Hf3ZrSn2 in P-4m2
functional: HSE06
average volume per atom: 23 Å³/atom